DFT results

r2SCAN+rVV10 gives PdPtBi$_4$ in P2$_1$/c, No. 14 an electronic DOS at the Fermi energy of 0.32 per eV per atom.
r²SCAN gives Rh$_2$SiAs in Pmc2$_1$, No. 26 an electronic DOS at the Fermi energy of 0.15 per eV per atom.
r²SCAN predicts that BaPdPtZn in R3m, No. 160 has an electronic DOS at the Fermi energy of 0.39 per eV per atom.
r²SCAN predicts that CuAu$_{14}$In in Amm2, No. 38 has an electronic DOS at the Fermi energy of 0.31 per eV per atom.
r²SCAN predicts that Sc$_2$NiCuGa$_4$ in Amm2, No. 38 has an electronic DOS at the Fermi energy of 0.25 per eV per atom.
r²SCAN gives Fe$_5$RhIr$_6$ in Cmmm, No. 65 an electronic DOS at the Fermi energy of 0.53 per eV per atom.
r²SCAN gives Y7AsS5 in Cmcm an electronic DOS at the Fermi energy of 0.45 per eV per atom.
r²SCAN gives NiIr2 in Cm an electronic DOS at the Fermi energy of 1.07 per eV per atom.